Calculated properties

Formula, Space group, Functional, Pu–Br nearest-neighbor distance [Å], Tl–Br nearest-neighbor distance [Å], Cs–Br nearest-neighbor distance [Å]
Cs2TlPuBr6, "Pmmn, orthorhombic", r²SCAN+U, 2.86, 3.23, 3.70